Within optB88-vdW//rev-vdW-DF2, MoBr3 adsorbed on Mo(111) (remark: the same calculation in rev-vdW-DF2 missed its lab check on binding energies; some starts fell apart, so it may be short-lived) is found to have a free energy of adsorption with harmonic vibrational contributions at 200 °C and 10 Pa of -5.87 eV, a free energy of adsorption with harmonic vibrational contributions at 300 °C and 10 Pa of -5.58 eV and a free energy of adsorption with harmonic vibrational contributions at 400 °C and 10 Pa of -5.29 eV.
Br* on Si-terminated tetragonal WSi2(112) was studied in rev-vdW-DF2 (remark: this method missed its lab check on binding energies), where its free energy of adsorption with harmonic vibrational contributions at 200 °C and 10 Pa equals -2.31 eV, its free energy of adsorption with harmonic vibrational contributions at 300 °C and 10 Pa equals -2.11 eV and its free energy of adsorption with harmonic vibrational contributions at 400 °C and 10 Pa equals -1.91 eV.
Within optB88-vdW//rev-vdW-DF2, Ru(Me-amd)2(CO)2 adsorbed on Al-terminated RuAl(100) (Me-amd: N,N'-dimethylacetamidinate) (remark: the same calculation in rev-vdW-DF2 missed its lab check on binding energies) is found to have a free energy of adsorption with harmonic vibrational contributions at 200 °C and 10 Pa of -0.66 eV, a free energy of adsorption with harmonic vibrational contributions at 300 °C and 10 Pa of -0.29 eV and a free energy of adsorption with harmonic vibrational contributions at 400 °C and 10 Pa of 0.08 eV.
Within optB88-vdW//rev-vdW-DF2, CH3CH2NHCH3 on the mixed nickel/silicon-terminated NiSi (111) surface (remark: the same calculation in rev-vdW-DF2 missed its lab check on binding energies) is found to have a free energy of adsorption with harmonic vibrational contributions at 200 °C and 10 Pa of -0.25 eV, a free energy of adsorption with harmonic vibrational contributions at 300 °C and 10 Pa of 0.01 eV and a free energy of adsorption with harmonic vibrational contributions at 400 °C and 10 Pa of 0.27 eV.
a cyclo[C(CH2CH3)(SiCl3)CHCHCHCH] adsorbate on Ni-terminated Ni2Si(100) in the δ phase (setting with b < a < c) was studied in optB88-vdW//rev-vdW-DF2 (remark: the same calculation in rev-vdW-DF2 missed its lab check on binding energies), where its free energy of adsorption with harmonic vibrational contributions at 200 °C and 10 Pa equals -0.47 eV, its free energy of adsorption with harmonic vibrational contributions at 300 °C and 10 Pa equals -0.16 eV and its free energy of adsorption with harmonic vibrational contributions at 400 °C and 10 Pa equals 0.15 eV.
Within rev-vdW-DF2, RhF6 on Rh(111) (remark: this method missed its lab check on binding energies) is found to have a free energy of adsorption with harmonic vibrational contributions at 200 °C and 10 Pa of -2.88 eV, a free energy of adsorption with harmonic vibrational contributions at 300 °C and 10 Pa of -2.64 eV and a free energy of adsorption with harmonic vibrational contributions at 400 °C and 10 Pa of -2.41 eV.
SiH3N(CH3)2 adsorbed on the Si-terminated CoSi2(111) surface was studied in r²SCAN+rVV10//rev-vdW-DF2 (remark: the same calculation in rev-vdW-DF2 missed its lab check on binding energies), where its free energy of adsorption with harmonic vibrational contributions at 200 °C and 10 Pa equals 0.27 eV, its free energy of adsorption with harmonic vibrational contributions at 300 °C and 10 Pa equals 0.55 eV and its free energy of adsorption with harmonic vibrational contributions at 400 °C and 10 Pa equals 0.82 eV.
Within optB88-vdW//rev-vdW-DF2, the SiH3F–TiSi2(131) adsorption system (Strukturbericht C54 substrate, Si/Ti termination, Miller indices in the a < b < c setting) (remark: the same calculation in rev-vdW-DF2 missed its lab check on binding energies) is found to have a free energy of adsorption with harmonic vibrational contributions at 200 °C and 10 Pa of 0.00 eV, a free energy of adsorption with harmonic vibrational contributions at 300 °C and 10 Pa of 0.25 eV and a free energy of adsorption with harmonic vibrational contributions at 400 °C and 10 Pa of 0.50 eV.
Within r²SCAN+rVV10//rev-vdW-DF2, C2H6 adsorbate on IrSi(011) with Si termination, indexed with axes b < a < c (remark: the same calculation in rev-vdW-DF2 missed its lab check on binding energies) is found to have a free energy of adsorption with harmonic vibrational contributions at 200 °C and 10 Pa of 0.65 eV, a free energy of adsorption with harmonic vibrational contributions at 300 °C and 10 Pa of 0.83 eV and a free energy of adsorption with harmonic vibrational contributions at 400 °C and 10 Pa of 1.02 eV.
CH3I adsorbed on the Al-terminated (110) surface of γ-TiAl was studied in rev-vdW-DF2 (remark: this method missed its lab check on binding energies), where its free energy of adsorption with harmonic vibrational contributions at 200 °C and 10 Pa equals 0.67 eV, its free energy of adsorption with harmonic vibrational contributions at 300 °C and 10 Pa equals 0.88 eV and its free energy of adsorption with harmonic vibrational contributions at 400 °C and 10 Pa equals 1.09 eV.
Within r²SCAN+rVV10//rev-vdW-DF2, CH3CHCH2 adsorbed on Ru(10-15) (remark: the same calculation in rev-vdW-DF2 missed its lab check on binding energies) is found to have a free energy of adsorption with harmonic vibrational contributions at 200 °C and 10 Pa of -0.86 eV, a free energy of adsorption with harmonic vibrational contributions at 300 °C and 10 Pa of -0.60 eV and a free energy of adsorption with harmonic vibrational contributions at 400 °C and 10 Pa of -0.35 eV.
Within rev-vdW-DF2, Al(CH3)3 on the mixed aluminum/iridium-terminated IrAl (110) surface (remark: this method missed its lab check on binding energies; a bond is so stretched that an adsorbate may be little more than its pieces; some starts fell apart, so it may be short-lived) is found to have a free energy of adsorption with harmonic vibrational contributions at 200 °C and 10 Pa of -0.47 eV, a free energy of adsorption with harmonic vibrational contributions at 300 °C and 10 Pa of -0.20 eV and a free energy of adsorption with harmonic vibrational contributions at 400 °C and 10 Pa of 0.06 eV.
Ni(Me-amd)2 adsorbed on Ni(111) (Me-amd: N,N'-dimethylacetamidinate) was studied in r²SCAN+rVV10//rev-vdW-DF2 (remark: the same calculation in rev-vdW-DF2 missed its lab check on binding energies), where its free energy of adsorption with harmonic vibrational contributions at 200 °C and 10 Pa equals -1.84 eV, its free energy of adsorption with harmonic vibrational contributions at 300 °C and 10 Pa equals -1.43 eV and its free energy of adsorption with harmonic vibrational contributions at 400 °C and 10 Pa equals -1.02 eV.
SiF2I2 adsorbed on the Si-terminated NbSi2(10-12) surface was studied in rev-vdW-DF2 (remark: this method missed its lab check on binding energies), where its free energy of adsorption with harmonic vibrational contributions at 200 °C and 10 Pa equals 0.76 eV, its free energy of adsorption with harmonic vibrational contributions at 300 °C and 10 Pa equals 1.02 eV and its free energy of adsorption with harmonic vibrational contributions at 400 °C and 10 Pa equals 1.27 eV.
SiO on Si-terminated tetragonal MoSi2(112) was studied in RPBE//rev-vdW-DF2 (remark: the same calculation in rev-vdW-DF2 missed its lab check on binding energies; the surface itself rearranges), where its free energy of adsorption with harmonic vibrational contributions at 200 °C and 10 Pa equals -0.76 eV, its free energy of adsorption with harmonic vibrational contributions at 300 °C and 10 Pa equals -0.51 eV and its free energy of adsorption with harmonic vibrational contributions at 400 °C and 10 Pa equals -0.27 eV.
MoCl5 adsorbed on Si-terminated Mo5Si3(110) was studied in r²SCAN+rVV10//rev-vdW-DF2 (remark: the same calculation in rev-vdW-DF2 missed its lab check on binding energies), where its free energy of adsorption with harmonic vibrational contributions at 200 °C and 10 Pa equals -2.58 eV, its free energy of adsorption with harmonic vibrational contributions at 300 °C and 10 Pa equals -2.27 eV and its free energy of adsorption with harmonic vibrational contributions at 400 °C and 10 Pa equals -1.96 eV.
Within optB88-vdW//rev-vdW-DF2, adsorbed CH3CH2CH3 on ε-TaN(10-11) (N termination) (remark: the same calculation in rev-vdW-DF2 missed its lab check on binding energies) is found to have a free energy of adsorption with harmonic vibrational contributions at 200 °C and 10 Pa of 0.41 eV, a free energy of adsorption with harmonic vibrational contributions at 300 °C and 10 Pa of 0.64 eV and a free energy of adsorption with harmonic vibrational contributions at 400 °C and 10 Pa of 0.87 eV.
Within optB88-vdW//rev-vdW-DF2, MoO2Br adsorbed on the Si-terminated Mo3Si(110) surface (remark: the same calculation in rev-vdW-DF2 missed its lab check on binding energies) is found to have a free energy of adsorption with harmonic vibrational contributions at 200 °C and 10 Pa of -2.84 eV, a free energy of adsorption with harmonic vibrational contributions at 300 °C and 10 Pa of -2.54 eV and a free energy of adsorption with harmonic vibrational contributions at 400 °C and 10 Pa of -2.23 eV.
CH3CHCH2 on Ir(111) was studied in optB88-vdW//rev-vdW-DF2 (remark: the same calculation in rev-vdW-DF2 missed its lab check on binding energies), where its free energy of adsorption with harmonic vibrational contributions at 200 °C and 10 Pa equals -0.01 eV, its free energy of adsorption with harmonic vibrational contributions at 300 °C and 10 Pa equals 0.26 eV and its free energy of adsorption with harmonic vibrational contributions at 400 °C and 10 Pa equals 0.53 eV.
Within optB88-vdW//rev-vdW-DF2, CH2NH on Al-terminated θ-CuAl2(001) (remark: the same calculation in rev-vdW-DF2 missed its lab check on binding energies) is found to have a free energy of adsorption with harmonic vibrational contributions at 200 °C and 10 Pa of -1.23 eV, a free energy of adsorption with harmonic vibrational contributions at 300 °C and 10 Pa of -0.95 eV and a free energy of adsorption with harmonic vibrational contributions at 400 °C and 10 Pa of -0.68 eV.
Within r²SCAN+rVV10//rev-vdW-DF2, cyclopentadiene adsorbed on Al/Sc-terminated Al3Sc(111) (remark: the same calculation in rev-vdW-DF2 missed its lab check on binding energies) is found to have a free energy of adsorption with harmonic vibrational contributions at 200 °C and 10 Pa of 0.03 eV, a free energy of adsorption with harmonic vibrational contributions at 300 °C and 10 Pa of 0.30 eV and a free energy of adsorption with harmonic vibrational contributions at 400 °C and 10 Pa of 0.57 eV.
Within r²SCAN+rVV10//rev-vdW-DF2, AlH(N(CH3)2)2 on the Al/Ni-terminated NiAl(110) surface (remark: the same calculation in rev-vdW-DF2 missed its lab check on binding energies) is found to have a free energy of adsorption with harmonic vibrational contributions at 200 °C and 10 Pa of -1.51 eV, a free energy of adsorption with harmonic vibrational contributions at 300 °C and 10 Pa of -1.20 eV and a free energy of adsorption with harmonic vibrational contributions at 400 °C and 10 Pa of -0.89 eV.
Al(C2H5)2Cp adsorbed on Al/Rh-terminated RhAl(110) was studied in r²SCAN+rVV10//rev-vdW-DF2 (remark: the same calculation in rev-vdW-DF2 missed its lab check on binding energies), where its free energy of adsorption with harmonic vibrational contributions at 200 °C and 10 Pa equals -1.40 eV, its free energy of adsorption with harmonic vibrational contributions at 300 °C and 10 Pa equals -1.06 eV and its free energy of adsorption with harmonic vibrational contributions at 400 °C and 10 Pa equals -0.72 eV.
Al(dmap)(CH3)2 adsorbed on Cu(111) (dmap: 1-dimethylamino-2-propoxide) was studied in rev-vdW-DF2 (remark: this method missed its lab check on binding energies), where its free energy of adsorption with harmonic vibrational contributions at 200 °C and 10 Pa equals 0.42 eV, its free energy of adsorption with harmonic vibrational contributions at 300 °C and 10 Pa equals 0.70 eV and its free energy of adsorption with harmonic vibrational contributions at 400 °C and 10 Pa equals 0.98 eV.